DFT-HSE06 gives Cs2Cu2Cl2IBr (Amm2) (remark: without LO-TO splitting) an ω_max(Γ) of 229 cm⁻¹.